Calculated properties

Within BLYP, a B_Si center (next to 4 Si) in orthorhombic Ge1 Si2 [Pmna, No. 53] (on 1 of 16 sublattice sites) (remark: doubtful) is found to have a calculated gap between the highest occupied and lowest unoccupied levels of 0.000 eV.

An O_i^0 center in tetragonal rubidium iridium oxide (Rb4IrO4) [I4/m, No. 87] (cell size N_atoms = 36) was studied in LDA (remark: not the ground state), where its calculated gap between the highest occupied and lowest unoccupied levels equals 0.017 eV.

A Pt_Cu center in orthorhombic CuGeO3 (on 1 of 6 sublattice sites) was studied in rVV10 (remark: not the ground state), where its calculated gap between the highest occupied and lowest unoccupied levels equals 0.121 eV.

Within HSE06, a Hg_In center in tetragonal ordered In0.8Al0.2As [I-4, No. 82] (on 1 of 16 sublattice sites) is found to have a calculated gap between the highest occupied and lowest unoccupied levels of 0.000 eV.

Within r²SCAN+SOC, a Ge_As center in monoclinic As1 La1 P1 [P2_1/c, No. 14] (12.5% Ge-doped) is found to have a calculated gap between the highest occupied and lowest unoccupied levels of 0.000 eV.

Within HSE06, an In_Tl center in cubic cesium silver thallium fluoride (Cs2AgTlF6) [Fm-3m, No. 225] (on 1 of 4 sublattice sites) is found to have a calculated gap between the highest occupied and lowest unoccupied levels of 2.411 eV.

Within r²SCAN+rVV10, a Ge_Sb center in orthorhombic Ba2 Bi1 Hg1 Sb1 [Cmc2_1, No. 36] (on 1 of 6 sublattice sites) is found to have a calculated gap between the highest occupied and lowest unoccupied levels of 0.000 eV.

monoclinic Cu1 O8 P2 Sr2 [C2/m, No. 12] was studied in HSE06 (remark: not the ground state), where its calculated gap between the highest occupied and lowest unoccupied levels equals 3.670 eV and its maximum site-projected spin moment equals 0.770 μB.

Within DSH, an Ag_Si center in trigonal Mg2 O4 Si1 [P-3m1, No. 164] (on 1 of 4 sublattice sites) is found to have a calculated gap between the highest occupied and lowest unoccupied levels of 5.053 eV, a total spin magnetic moment of the cell of 1 μB and a maximum site-projected spin moment of 0.741 μB.

Within r2SCAN, a P_As center (site 4 of 4) in monoclinic ordered In0.75Ga0.25As [Pm, No. 6] (on 1 of 16 sublattice sites) is found to have a calculated gap between the highest occupied and lowest unoccupied levels of 0.171 eV.

A Nb_Ge center in chalcopyrite CdGeP2 [I-42d, No. 122] (on 1 of 8 sublattice sites) was studied in PBEsol, where its calculated gap between the highest occupied and lowest unoccupied levels equals 0.000 eV.

Within HSE06, a Sn_P center (site 1 of 3) in triclinic As1 In7 P6 [P1, No. 1] (on 1 of 18 sublattice sites) (remark: doubtful: the run may have ended in a false, metastable or unconverged electronic or spin state) is found to have a calculated gap between the highest occupied and lowest unoccupied levels of 0.000 eV.